Simulation summary

Crystal & Space group & System & Theory & Remark & Result & experiment \\
\hline
W(110) slab with a p(2×1) array of O adatoms in threefold-coordinated hollows (½ monolayer) & - & surface O atom (bonded to 3 W, and to Al of the adsorbate; 0.2 Å above the adsorbate-free surface's top heavy atom; one of 2 alike) beside the adsorbed product of the step AlMe3 → AlMe2* + Me*, surface coverage 0.88 nm⁻² & r²SCAN+rVV10 & the product may have lower forms & smallest bonded O–W distance 2.08 Å; distance from O to its farthest bonded W neighbor 2.24 Å; O–Al bond length to the adsorbate 1.89 Å & - \\
SiC (silicon carbide) & P6₃mc & interstitial Na at the (4,1) stacking fault on the (0001) plane, polytype 4H, Zhdanov numbers along the outward normal of the Si face, net charge +1 & PBEsol on rescaled r²SCAN geometries (VASP) & not checked against measurements; uncertain by about 0.005 eV from the potential step across the fault & guest–fault segregation energy from the favourable side of the polar fault, lowest site near its centre, negative if bound 0.114 eV & - \\
the 180° domain wall on (10-10) in wurtzite CdSe & - & the zigzag inversion boundary IDB*, at -3% biaxial strain across the polar axis & LDA on r²SCAN+rVV10 geometries & not checked against measurements; the cell's two walls may interact; the functionals may have ended in unlike forms of the wall & σ_DW 138.5 mJ/m² & - \\
non-crystalline LaAlO₃ & - & reaction Al-O + NH3 → Al-NH2 + H-O of one molecule with one Al-O bond, one typical scissile bond of 1.81 Å, first coordination shell of the attacked Al: 4 O, of the leaving O: 2 Al, 2 La at 94°, 97° and 158° from the bond & rev-vdW-DF2 on r²SCAN+rVV10 geometries & barely checked against measurements; a learned potential made the glass; other bonds change too; probably about 0.2 eV too low, to judge by coupled cluster on molecules; the search is unsure in glasses with a metal; includes the molecule's move from another atom, where it may react more easily; the attacked bond doesn't fully break & reaction barrier measured from the molecule's most stable state beside the bond 1.61 eV & - \\
θ-aluminum oxide & C2/m & fluorine-for-oxygen substitution paired with a vacant oxygen site, charge 0, spin 1/2, on the O site with 3 Al at a mean 1.83 Å and the O site with 3 Al at a mean 1.79 Å, about C1 symmetry, nucleus: Al with 2 O at 1.82 to 1.85 Å and 1 Al at 2.46 Å, with the most spin & HSE06 & - & ²⁷Al nuclear quadrupole coupling constant (NQCC) 21.8 MHz; EFG asymmetry (V_xx − V_yy)/V_zz 0.78; site spin magnetisation (Voronoi-cell integration) 0.268 electrons; spin-up minus spin-down s occupation in the atom's PAW sphere 0.003 electrons; p contribution to the site's PAW-sphere spin magnetisation 0.080 electrons; integrated d spin density inside the atomic PAW sphere 0.023 electrons & - \\
tetragonal STO & - & copper-for-titanium substitution, overall spin moment 1 μB when the defect charge is +2, 0 μB when it is +1 & HSE06 & depends on the cell's size; the host itself traps this carrier about as well; may include a distortion of the host itself & (2+/+) thermodynamic transition level above the valence band edge 0.44 eV; (2+/+) thermodynamic transition level below the conduction band edge 2.91 eV & - \\
the gas-phase ligand exchange HfF4 + BCl3 → HfClF3 + BCl2F & - & - & ωB97X-D3(BJ) & - & 298 K reaction entropy at 1 bar 20.4 J/(mol K); vibrational zero-point term in Δ_rH 2.0 kJ/mol & - \\
dissociation of adsorbed Pt(CH₂CHCH₂)₂ into adsorbed Pt(CH₂CHCH₂)(CH₂CHCH) and adsorbed H on the Si-terminated (011) surface of PtSi (b < a < c setting) precovered with 5.7 I per nm² & - & surface cell area 1.58 nm² & harmonic transition-state theory on r²SCAN+rVV10//rev-vdW-DF2 & the same calculation in rev-vdW-DF2 missed its lab check on clean surfaces' barriers; the surface itself rearranges; the layer rearranges into a higher form than its reference, and a lower one may exist; an adsorbed state may be short-lived; only an estimate, as no saddle converged; may be too fast, as any rise to the separated fragments isn't counted & 200 °C forward rate constant, log10(k/s⁻¹) 3.5; 300 °C forward rate constant, log10(k/s⁻¹) 5.2; 400 °C forward rate constant, log10(k/s⁻¹) 6.4 & - \\
BeSe (beryllium selenide) & F4̄3m & shear plane (111), shear direction [11̄0], remaining stresses zero & r²SCAN & - & minimum phonon frequency over q-points commensurate with a small supercell at a shear strain of 35% (excluding acoustic modes at Γ, imaginary given as negative) 2.69 THz & - \\
bare (111)-oriented rhodium surface & - & intact adsorbed AlH3(NMe3), surface coverage 1.01 nm⁻² & r²SCAN on r²SCAN+rVV10 geometries & partly dissociated, with a bond stretched by over 18% & WF after adsorption 2.62 eV & - \\
monoclinic zirconium dioxide & P2₁/c & germanium-for-zirconium substitution paired with a scandium-for-zirconium substitution, charge 0, spin 1/2, about C1 symmetry, nucleus: Sc with 6 O at 2.05 to 2.28 Å, part of the defect, 2.85 Å from the atom with the most spin & DD-PBE0 on HSE06 geometries & transition-metal guests' couplings missed their lab check; a lower, rearranged state exists & ⁴⁵Sc isotropic hfc constant 0.86 MHz; ⁴⁵Sc dipolar hyperfine coupling constant T (A_∥ = a_iso + 2T) 1.40 MHz & - \\
Cd–Te bond oxidation in Cd(OH)(H₂O)₂-TeH (CdTe cluster model) by aqueous Br₂ & - & multistep oxidation in 1 M etchant with 3 extra explicit solvent waters & ωB97M-V/C-PCM//B3LYP-D4 & this method missed its lab check; no saddle was found, so a constrained structure stands in for it; a structure keeps a stray imaginary mode; includes the metal's uptake of water; the metal may hold too few waters & Gibbs free energy of the first transition state (Te-Br bond formation) relative to the separated reactants at 25 °C -5.2 kJ/mol; Gibbs energy ΔG of transition state 3 (tellurium–bromine bond formation) at 25 °C with respect to the reactants at infinite separation -119.9 kJ/mol & - \\
amorphous In-Ga-Zn oxide (In:Ga:Zn = 1:2:1) & - & O atom (neighbours Ga at 1.95 Å (which has 4 O), Zn at 2.07 Å (3 O), Zn at 2.09 Å (5 O), In at 2.11 Å (4 O); 2.42 Å from the defect) at an O vacancy (charge 0; the missing O was bonded to 1 In, 1 Ga and 1 Zn; nearest metals Ga at 1.6 Å, Zn at 1.8 Å, In at 2.5 Å, Zn at 3.2 Å and Ga at 3.3 Å), 1 eV broadening, energy scale calibrated to ZnO's measured peak & r²SCAN with half a core hole & not checked against measurements; a learned potential made the glass & O K-edge XAS peak cross-section (1st of 4 peaks) 0.48 Mb; O K-edge XAS peak cross-section (peak 2 of 4) 1.42 Mb; O K-edge XANES peak cross-section (peak 3 of 4) 0.64 Mb; absolute height of the 4th of 4 oxygen K-edge XAS peaks 0.49 Mb & - \\
abstraction reaction PtCl₂(CO)₂ + GeH₃ → PtCl(CO)₂ + GeH₃Cl in the gas phase & - & - & CCSD(T)//ωB97X-D3(BJ) & the same calculation in ωB97M-V missed its lab check on activation energies; strong spin-orbit coupling is left out; its basis overbinds saddles with such heavy atoms, so the barrier is probably too low & enthalpic barrier at 298 K from infinitely separated reactants along the doublet reaction path -25.7 kJ/mol & - \\
polar Pca2₁ Hf₀.₅Zr₀.₅O₂ containing Sr on 6.25% of cation sites together with compensating O-site vacancies on 3.12% of O sites & - & polar-phase (001) in-plane lattice, ε_∥ = -2%, this phase in its lowest-energy epitaxial orientation, single quasirandom Hf₁₅Zr₁₅Sr₂O₆₂ supercell & PBEsol & not checked against measurements & theoretical E_g (counting any defect levels) 3.6 eV & - \\
amorphous In-Ga-Zn oxide (In:Ga:Zn = 4:1:1) & - & Ga atom (with a share of the trapped electrons; neighbours O at 1.94, 1.95, 1.97 and 2.19 Å; nearest metal In at 2.81 Å; 1.69 Å from the defect) at an O vacancy with one H 2.6 Å away (charge -1; as H on metal; the missing O was bonded to 3 In and 1 Zn; the metals nearest to the vacant site are Ga at 1.7 Å, In at 1.7 Å, In at 2.5 Å, In at 2.9 Å and Zn at 3.2 Å) & HSE06 ΔSCF on r²SCAN geometries & not checked against measurements; a learned potential made the glass; metals trap two of the electrons, and in HSE06 such forms are almost never as stable as charge +1; without the cell's charged background, about 0.2 eV higher per unit of positive charge & Ga 2p BE shift vs. mean Ga BE of the defect-free film -0.44 eV & - \\
Ni₃Al (trinickel aluminide) & Pm3̄m & randomly distributed O interstitials, 12.0 defects per 100 lattice sites, initialized ferromagnetically & LDA on PBEsol geometries & any ferromagnetism of this host is weak, and may not be real & Fermi-level DOS per atom 1.1 states/(eV atom) & - \\
Ir (iridium) & Fm3̄m & substitutional bismuth & r²SCAN & not checked against measurements & Bi defect formation energy (reference: elemental bulk Bi) 2.93 eV & - \\
the reaction Si2H6* → SiH3SiH2* + H* on Ni/Si-terminated NiSi(111) precovered with 1.9 (EtCp) per nm² & - & 1.54 nm² cell & harmonic transition-state theory on RPBE//rev-vdW-DF2 & the reactant is unbound in this method, so this means little & 200 °C forward rate constant, log10(k/s⁻¹) 8.9; 300 °C forward rate constant, log10(k/s⁻¹) 9.3; 400 °C forward rate constant, log10(k/s⁻¹) 9.5 & - \\
GaN(101̄0) whose top Ga and N atoms carry one OH and one H respectively, after F has displaced 6.1 OH per nm² & - & 0.99 nm² surface cell & r²SCAN+rVV10 & - & change in the vacuum level from the unmodified surface, with potentials aligned deep in the slab 1.53 eV & - \\
Mo(N(CH₃)₂)4 adsorbed on Mo(321) precovered with 5.4 Al per nm² & - & surface cell area 1.67 nm² & rev-vdW-DF2 & this method missed its lab check on clean surfaces & adsorbate binding energy (negative = attractive) -2.76 eV & - \\
Sb2Te3 & R-3m & tetradymite structure, in shear on (0001) along [1-100], other stresses relaxed & r²SCAN+rVV10 & - & gap between the layers (at 7% shear strain) 3.131 Å & - \\
monoclinic hafnia & - & niobium-for-hafnium substitution paired with a silicon-for-hafnium substitution, charge -1, spin 1, about C1 symmetry, nucleus: O with 1 Si at 1.86 Å, 2 Hf at 2.23 to 2.36 Å and 1 Nb at 2.24 Å, 2.24 Å from the atom with the most spin & r²SCAN on HSE06 geometries & in a test radical the isotropic part was over 25% off the all-electron value & isotropic ¹⁷O hyperfine constant A_iso -3.91 MHz; anisotropic part b of the ¹⁷O hyperfine interaction (A∥ = a_iso + 2b) 1.18 MHz & - \\
non-crystalline Ga-Zn oxide of metal composition Ga:Zn = 1:1 & - & O atom (bonded to 3 Ga; 1.87 Å from the defect) at interstitial H (charge -1; as a hydroxyl; nearest metals Zn at 2.2 Å, Zn at 2.5 Å, Ga at 2.7 Å, Ga at 2.8 Å and Ga at 3.0 Å) & r²SCAN & not checked against measurements; a learned potential made the glass; metals trap two of the electrons; without the cell's charged background, about 0.2 eV higher per unit of positive charge; with the core hole its sign may differ & initial-state O 1s core-level binding energy shift relative to the O average in the defect-free film -0.25 eV; initial-state O 1s core-level binding energy shift relative to the same atom in the defect-free structure -0.03 eV & - \\
polar orthorhombic (Pca21) HfO2 with Ba on 3.12% of the cation sites and W on 3.12% of the cation sites & - & stress-free, one quasi-random Hf30BaWO64 cell & PBEsol & not checked against measurements & a 5.251 Å; b-axis lattice parameter 5.044 Å; c-axis lattice constant 5.070 Å & - \\
amorphous InGaZnO4 of low density (5.24 g/cm³) & - & In atom (bonded to 5 O; to 6 O without the defect; 2.87 Å from the defect) at an O vacancy with one H 3.9 Å away (charge -1; as H on metal; the missing O was bonded to 2 In and 1 Ga; the metals nearest to the vacant site are In at 1.6 Å, In at 2.0 Å, In at 2.9 Å, In at 3.5 Å and Ga at 3.5 Å) & r²SCAN & such values missed their lab check, which had only other elements; a learned potential made the glass; metals trap two of the electrons, and in HSE06 such forms are almost never as stable as charge +1 & ¹¹⁵In NQCC (C_Q) 405 MHz; electric-field-gradient (EFG) asymmetry η 0.61 & - \\
shorted FeCAP made of (111)-oriented Pca21 Hf₀.₅Zr₀.₅O₂ and Ru(0001) electrodes & - & 6 cation planes thick, ordered alloy, hcp Ru strained to fit the film, abrupt single-domain model, polarization counted from cubic fluorite, with Pt in place of the metal of the electrode's first plane at its top interface & LDA on r²SCAN+rVV10 geometries & not checked against measurements & change in mean electron barrier of both interfaces on polarization reversal (P_up − P_down) -0.21 eV; E_up − E_down per unit area -0.47 J/m2 & - \\
amorphous In-Ga oxide (In:Ga = 1:1) & - & H atom (neighbours In at 1.85 Å (which has 5 O), In at 2.12 Å (5 O); nearest O at 2.53 and 2.74 Å; H at 2.28 Å) at an O vacancy holding two H (charge 0; as two H on metals; the missing O was bonded to 3 Ga; nearest metals Ga at 1.6 Å, Ga at 2.1 Å, Ga at 2.4 Å, In at 3.3 Å and Ga at 3.4 Å) & r²SCAN & such values missed their lab check, which had only other elements; a learned potential made the glass; includes a lasting rearrangement of the glass & ²H quadrupolar coupling constant (C_Q) 0.035 MHz; electric-field-gradient (EFG) asymmetry η 0.69 & - \\
Pt on Ta's site in amorphous Ta40W35Si25 & - & mean over sites & PBEsol on r²SCAN geometries & not checked against measurements; a learned potential made the glass; only 2 sites gave a value & E_f of the substitutional defect relative to bulk Pt and bulk Ta -0.20 eV & - \\
shorted FeCAP made of (001)-oriented Pca21 Hf₀.₅Zr₀.₅O₂ and Mo(110) electrodes & - & 8 cation planes thick, ordered alloy, bcc Mo strained to fit the film, abrupt single-domain model, polarization relative to cubic fluorite, Al replacing the metal in the top electrode's first plane & LDA on r²SCAN+rVV10 geometries & not checked against measurements; an electrode reconstructed & change in mean electron barrier of both interfaces on polarization reversal (P_up − P_down) -0.29 eV; E_up − E_down per unit area 0.42 J/m2 & - \\
ZrSiO₄ (zirconium silicate) & I4₁/amd & vacant zirconium site, charge -1, spin 1/2, about C1 symmetry, nucleus: Si with 4 O at 1.63 Å, 3.47 Å from the atom with the most spin & DD-PBE0 on HSE06 geometries & this charge is never the stable one; the state is in doubt; the isotropic part lacks core polarization & ²⁹Si Fermi contact term 1.01 MHz; silicon-29 dipolar hyperfine coupling constant (A∥ − A_iso)/2 -0.38 MHz & - \\
Pt (platinum) & Fm3̄m & (132) surface plane, unreconstructed (111) vicinal & LDA on rescaled PBEsol geometries & not checked against measurements & WF 5.8 eV & Pt (Fm-3m): work function = 5.32 eV (effective work function) \\